We ran DFT-r2SCAN on substitutional Co on Mo sites at the (114)[1-10] symmetric tilt grain boundary of C11b-MoSi₂ (solute on the Mo site 2.1 Å away from the interface plane, boundary area of 0.81 nm² per solute atom) (remark: not checked against measurements) and found that its ΔE_seg from a substitutional site in bulk MoSi₂ (negative = attractive) is -1.24 eV. When a pair made of a substitutional calcium impurity at the zirconium site and a substitutional tantalum impurity at the zirconium site in monoclinic zirconium dioxide (charge 0, spin 1/2, about C1 symmetry, nucleus: O with 2 Zr at 2.01 Å and 1 Ca at 2.31 Å, 2.89 Å from the atom with the most spin) is calculated with DFT-HSE06 (remark: this charge is never the stable one), the N_p↑ − N_p↓ in the atom's PAW sphere is 0.019 electrons. We ran r2SCAN+rVV10 on the band of the antisymmetric Si-N stretch of NH bonded to two Si (one mode per cell) at the reacting site after the step N-H* + SiCl4 → N-SiCl3* + HCl on β-Si₃N₄(0001) with 6.0 NH₂/nm² and 6.0 NH/nm² (in-plane cell area of 1.5 nm²) (remark: not checked against measurements; the product may have lower forms) and found that its IR intensity per cell with the field normal to the surface is 100 km/mol. We ran transition-state theory with Eckart tunneling on PW6B95-D3(BJ)//ωB97X-D3(BJ) on the addition reaction MoOCl₃ + BCl₃ → Mo(BCl₂O)Cl₄ in the gas phase (remark: not checked against measurements; may be far slower at low pressure) and found that its log10 of the high-pressure-limit rate constant (cm³ molecule⁻¹ s⁻¹) at 100 °C is -16.0, its log10 of the high-pressure-limit rate constant (cm³ molecule⁻¹ s⁻¹) at 200 °C is -15.9, its log10 of the high-pressure-limit rate constant (cm³ molecule⁻¹ s⁻¹) at 300 °C is -15.8 and its log10 of the high-pressure-limit rate constant (cm³ molecule⁻¹ s⁻¹) at 400 °C is -15.7. We ran detailed balance with unit sticking on rev-vdW-DF2 on CH2CCHCCH adsorbed on Sc/Si-terminated ScSi(010) (axes c < a < b) (remark: this method missed its lab check on binding energies) and found that its log10 of the desorption rate constant in s⁻¹ at 200 °C is -18.9, its log10 of the desorption rate constant in s⁻¹ at 300 °C is -12.2 and its log10 of the desorption rate constant in s⁻¹ at 400 °C is -7.6. We ran r2SCAN+rVV10 on the reaction Se-Se + H2O → Se-OH + H-Se of one molecule with one Se-Se bond in amorphous phase of As₂Se₃ (at one 2.36 Å bond picked for a low product, with the attacked Se bonded to 1 Se and 1 As, and the leaving Se to 1 Se and 1 As at an angle of 108° to the bond) (remark: a learned potential made the glass; other bonds change too; the highest of 2 saddles; a higher saddle may lie on the way) and found that its ZPE(TS) − ZPE(free gas) − ZPE(empty glass) is -0.06 eV. When a substitutional iron impurity at the aluminum site in Al₇BN₈ (Cm, monoclinic) (ordered alloy, Wyckoff position 4b, coordinated by 4 N at an average distance of 1.90 Å) is calculated with DFT-r2SCAN, the d_min(Fe–N), q = +3 is 1.70 Å, the off-center distance of the Fe dopant, charge state +3 is 0.14 Å, the d_min(Fe–N), q = +1 is 1.90 Å, the off-center distance of the Fe dopant, charge state +1 is 0.07 Å, the d_min(Fe–N), q = 0 is 1.93 Å and the off-center distance of the Fe dopant, charge state 0 is 0.03 Å. When an O vacancy near the interface of SiO2 on the polar faces of 4H-SiC (model 3) (0.6 Å into the amorphous SiO2 from interface 2, the C face, (000-1), of 4H-SiC against SiO2, at a site bonded to 1 C + 1 Si, Fermi level at the VBM of 4H-SiC, against O2 molecules) is calculated with HISS (remark: one site in one model; not checked against measurements), the ΔE_f, charge state +1 is 3.73 eV. We ran r2SCAN+rVV10 on rev-vdW-DF2 geometries on an ordered monolayer of the alkyne C6H10 (R-C≡CH → RCC* + ½ H2, R = butyl) on bare RuAl(110) (3.99 molecules per nm², 1 per cell) (remark: not checked against measurements; r2SCAN+rVV10's magnetism here may be an artefact) and found that its average reaction energy per adsorbate (uncoated surface and gas as reference, negative = favourable) is -2.74 eV and its work function Φ of the uncoated substrate is 4.81 eV. When the reaction TiCpCl3* → TiCpCl2* + Cl* on Al-terminated γ-TiAl(110) precovered with 7.3 CH3 per nm² (in-plane cell area 1.37 nm²) is calculated with rev-vdW-DF2 (remark: this method missed its lab check on clean surfaces' barriers; the surface itself rearranges; counts from the reactant's rearranged layer; the clean surface's value is doubtful), the change in apparent activation energy relative to the clean surface, both measured from the gas phase is 0.99 eV. We ran PBE0-D3(BJ)/SMD//B3LYP-D4 on the aqueous-phase hydrolysis of the Si-Ge linkage by water in the Si(GeH₃)(OH)₂-GeH₃ cluster representing SiGe (associative pathway in pure water, 2 extra explicit H2O) (remark: this method missed its lab check) and found that its relative free energy of the product complex (PC) at 25 °C, with the sum of the isolated reactants set to zero is -66.9 kJ/mol. When Sc on Hf's site next to Si on Hf's site in HfO2 (Pca21) (charge -2, C1 symmetry, local vibrational mode: the only one, mainly a stretch of O-Si) is calculated with PBEsol at r2SCAN's lattice (remark: its lab check passed, but had no case like this; may lie within the host's longitudinal optical band), the harmonic vibrational frequency is 779 cm⁻¹.